DFT results

Formula  Space group  Functional  Remark  Formation energy [eV/atom]
rhombohedral Ru2CoNiAl4  R-3m  PET-OMat-S (machine-learned potential)  -  -0.7
post-perovskite CaIrO3  -  LDA  doubtful  -2.2
tetragonal Sr2NbPbO6  P4/mmm  MACE-MPA-0 (machine-learned potential)  -  -2.4
monoclinic SnMoTe4  P2/m  SCAN  doubtful: it includes the strain energy of another functional's geometry  0.0
PtNi4Cu5  P4/mmm  rev-vdW-DF2  -  0.0
tetragonal MgSn3O4  P4mm  SevenNet-l3i5 (machine-learned potential)  doubtful: it includes the strain energy of another functional's geometry  -1.5
tetragonal SnGe7  I-42m  GGA-PBE  -  0.0
YScInN3  C2/m  MS2  doubtful: it includes the strain energy of another functional's geometry  -1.2
InGa2As2Sb  Imm2  PET-OMat-S (machine-learned potential)  -  -0.2
Gd3In2As4  Pnnm  PBE+U  -  -0.9
trigonal Pt2HgS3  P-3m1  GGA-PBE  doubtful: it includes the strain energy of another functional's geometry  -0.4
orthorhombic Sr2ZrHfO6  Amm2  PW91  doubtful: it includes the strain energy of another functional's geometry  -3.5
tetragonal In2AsSb  P-4m2  GGA-PBE  -  -0.2
Ba2Hf2N3F3  P-4m2  GGA-PBE  -  -2.3
monoclinic TiSi2O6  C2  r²SCAN  doubtful: it includes the strain energy of another functional's geometry  -3.1
Ba2AlNbO6  Fm-3m  RPBE  -  -2.9